Calculated properties

r2SCAN+rVV10 gives the reaction Mo(CO)6 → Mo(CO)5* + CO on chlorinated monoclinic HfO2(-111), with 2.3 terminal Cl and 6.9 bridging Cl per nm² (1.31 nm² cell) (remark: not checked against measurements; includes the strain of a crowded layer) an energy of the adsorbed products relative to the separated reactants of 0.59 eV, an overall energy change of reaction from isolated reactants to isolated products of 0.76 eV and an energy of desorption of the volatile product of 0.16 eV. r2SCAN+rVV10 gives dicarbonyl(cyclopentadienyl)(ethyl)ruthenium adsorbed on a full inhibitor layer of acetic acid (bound by AcOH → C2H3O2* + ½ H2; 5.6 per nm²), less one molecule per cell, on bare TiN(100) slab (1.78 nm² cell) a shortest C–Ti distance between the molecule and the surface (C in the molecule, Ti in the surface) of 3.18 Å, a height of the precursor's Ru relative to the undisturbed layer's topmost non-H atom of 1.0 Å and a q<sub>Bader</sub> of the adsorbed molecule of -0.01 e. transition-state theory on r2SCAN+rVV10 gives the reaction Hf(NMe2)4 → Hf(NMe2)3* + NMe2* (Hf(NMe2)4 = tetrakis(dimethylamido)hafnium) at a full inhibitor layer of aniline (bound by aniline → C6H6N* + ½ H2; 2.7 per nm²) on bare tungsten(110) (1.48 nm² cell, gas at 10 Pa) (remark: not checked against measurements; the inhibitors move aside, over an unknown barrier; the product can fall back, so it assumes a further step that takes 1 s; with estimated vibrations) a log10 of the site-normalized net reaction rate in s⁻¹ at 150 °C, with competing channels neglected of -13.6, a log10 of the site-normalized net reaction rate in s⁻¹ at 250 °C, with competing channels neglected of -13.7 and a log10 of the site-normalized net reaction rate in s⁻¹ at 350 °C, with competing channels neglected of -14.6. rev-vdW-DF2//r2SCAN+rVV10 predicts that the reaction Ru(acac)2(CO)2 → Ru(acac)2(CO)* + CO* (Ru(acac)2(CO)2 = bis(acetylacetonato)dicarbonylruthenium) at a full inhibitor layer of acetylacetone (enol) (bound by Hacac → C5H7O2* + ½ H2; 2.5 per nm²), less one molecule per cell, on bare Ru(0001) (1.57 nm² cell) (remark: not checked against measurements) has a transition-state level, with the zero of energy at the separated reactants of -0.92 eV, an activation barrier relative to the adsorbed state of 0.38 eV, an inhibitor-induced shift in transition-state energy (inhibited minus uninhibited surface, each at its best site) of 2.08 eV and an energy of the adsorbed products relative to the separated reactants of -1.05 eV. r2SCAN+rVV10 gives the reaction Ru(dmpd)* + H2 → RuH(dmpd)* + H* (with that H on an atom that held the fragment) on methylated amorphous SiO2 (a model of SiOCH), with 2.8 Si-CH3 and 1.4 OH per nm², carrying the product of O-H* + Ru(dmpd)2 → O-Ru(dmpd)* + Hdmpd (1.45 nm² cell) (remark: not checked against measurements; one patch of a glass that a learned potential made; the precursor's own reaction is doubtful; the slab may have a lower form) an activation barrier relative to the adsorbed state of 1.01 eV, a transition-state level, with the zero of energy at the separated reactants of 0.47 eV and an energy of the adsorbed products relative to the separated reactants of 0.37 eV. optB88-vdW//r2SCAN+rVV10 predicts that the reaction Hf(OiPr)4 → C12H27HfO4* + H* (by C-H scission; Hf(OiPr)4 = tetraisopropoxohafnium) at a full inhibitor layer of acetic acid (bound by AcOH → C2H3O2* + ½ H2; 6.7 per nm²) on bare Cu(111) (1.48 nm² cell) (remark: not checked against measurements; a product has no bond to the surface, and might desorb; the inhibitors move aside, over an unknown barrier) has an energy of the adsorbed products relative to the separated reactants of 1.07 eV. transition-state theory on ωB97M-V//r2SCAN+rVV10 gives the reaction N-H* + Ir(MeCp)(chd) → N-Ir(chd)* + MeCpH (Ir(MeCp)(chd) = (1,3-cyclohexadiene)(methylcyclopentadienyl)iridium) on a-Si<sub>3</sub>N<sub>4</sub> with 4.3 NH<sub>2</sub>/nm² and 4.3 NH/nm² (1.16 nm² cell, gas at 10 Pa) (remark: r2SCAN+rVV10 missed its lab check on sticking probabilities; a higher saddle may lie on the way; includes a surface proton's move; its edge-sharing tetrahedra may be unusually reactive; one patch of a glass that a learned potential made; the slab has a lower form) a lg(k<sub>rev</sub>/s⁻¹), T = 250 °C of 6.5.